Simulation summary

Q: What does PBEsol give for a neutral Ta-site vacancy in Ti₃TaCoAl₅ in P4mm, tetragonal (40 atoms/cell)?
A: The near-Fermi-level density of states (DOS, window half-width ≈ 0.4 eV) is 0.734 states/eV per atom, the spin polarisation of the electronic states near the Fermi level is 0.17 % and the largest atomic spin magnetic moment is 0.101 μ_B.

Q: What does WC give for Ti₂MoRu in P4/mmm, tetragonal?
A: The near-Fermi-level density of states (DOS, window half-width ≈ 0.4 eV) is 0.866 states/eV per atom.

Task: estimate the r²SCAN+rVV10 result for Mn on the Fe site in La₂FeIn₈ in P4/mmm, tetragonal (sublattice concentration 1/4) (remark: not the ground state).
Answer: near-Fermi-level density of states (DOS, window half-width ≈ 0.4 eV) 0.487 states/eV per atom, spin polarisation of the electronic states near the Fermi level -13.78 %, net spin magnetic moment per cell 10.63 μ_B and largest atomic spin magnetic moment 3.883 μ_B

Task: estimate the PBEsol result for La₆Zn₁₇GaIn₆ in C2, monoclinic.
Answer: near-Fermi-level density of states (DOS, window half-width ≈ 0.4 eV) 0.445 states/eV per atom

Task: estimate the r2SCAN result for Y₂NbIr₄Si₃ in P4̄m2, tetragonal.
Answer: near-Fermi-level density of states (DOS, window half-width ≈ 0.4 eV) 0.550 states/eV per atom

Task: estimate the r2SCAN result for Sr on the Ba site (site 2 of 2) in Ba₂NiP in R3m, rhombohedral (sublattice concentration 1/14).
Answer: near-Fermi-level density of states (DOS, window half-width ≈ 0.4 eV) 0.603 states/eV per atom

Task: estimate the HSE12s result for NbIr₃ in Pm3̄m, cubic.
Answer: near-Fermi-level density of states (DOS, window half-width ≈ 0.4 eV) 0.255 states/eV per atom

Q: What does HLE17 give for ZrAuCu₃Ni in R3m, rhombohedral (remark: doubtful: the average over energy may be far from the value at the Fermi level itself, and can even change the other way)?
A: The near-Fermi-level density of states (DOS, window half-width ≈ 0.4 eV) is 0.420 states/eV per atom.

Q: What does PBEsol give for Co₂Pt₂Cu₃ in R3m, rhombohedral?
A: The near-Fermi-level density of states (DOS, window half-width ≈ 0.4 eV) is 0.871 states/eV per atom, the spin polarisation of the electronic states near the Fermi level is -56.91 % and the largest atomic spin magnetic moment is 1.755 μ_B.

Q: What does PBEsol give for TaTi₂W₄Cr in C2/m, monoclinic?
A: The near-Fermi-level density of states (DOS, window half-width ≈ 0.4 eV) is 1.076 states/eV per atom.

Q: What does LDA (VWN) give for Pt on the Co site (site 3 of 5) in Co₅Pd₄Ni in P3m1, trigonal (20% Pt doping)?
A: The near-Fermi-level density of states (DOS, window half-width ≈ 0.4 eV) is 1.153 states/eV per atom, the spin polarisation of the electronic states near the Fermi level is -58.36 %, the net spin magnetic moment per cell is 9.593 μ_B and the largest atomic spin magnetic moment is 1.974 μ_B.

Task: estimate the HSE06 result for a neutral vanadium-site vacancy in V₆RhGa in Pm3̄, cubic (32 atoms/cell).
Answer: near-Fermi-level density of states (DOS, window half-width ≈ 0.4 eV) 0.680 states/eV per atom